DFT results

a Mo3W2Nb(100) slab (C2/m) (4.7 Å film) was studied in DFT-r2SCAN, where its average DOS within approximately ±0.2 eV of the Fermi level equals 1.181 states/eV per atom. Within DFT-r2SCAN, the (11-20) surface of γ-MoC (P-6m2) (8.7 Å film) is found to have an average DOS within approximately ±0.2 eV of the Fermi level of 0.413 states/eV per atom. Within DFT (LDA), a NiTeSe(11-20) slab (P3m1) (3.7 Å film) is found to have an average DOS within approximately ±0.2 eV of the Fermi level of 0.451 states/eV per atom. Within DFT-PBEsol, a (10-10) film of ZrN (about 8 Å thick, with As for the outermost N) is found to have an average DOS within approximately ±0.2 eV of the Fermi level of 0.478 states/eV per atom. Within DFT-PBE, SnIn (P6_3/mmc) (remark: doubtful) is found to have an average DOS within approximately ±0.2 eV of the Fermi level of 0.588 states/eV per atom and a Fermi-surface average of v_F of 10.21 10⁵ m/s. a MgBaSi(100) slab (P4/nmm) (9.2 Å film) was studied in rev-vdW-DF2, where its average DOS within approximately ±0.2 eV of the Fermi level equals 0.260 states/eV per atom. Au (Fm-3m) was studied in PBEsol+D3(BJ), where its average DOS within approximately ±0.2 eV of the Fermi level equals 0.281 states/eV per atom and its Fermi-surface average of v_F equals 13.48 10⁵ m/s. Within DFT-PBE, the (11-20) surface of Nb2C (P-3m1) (7.8 Å film) is found to have an average DOS within approximately ±0.2 eV of the Fermi level of 0.629 states/eV per atom.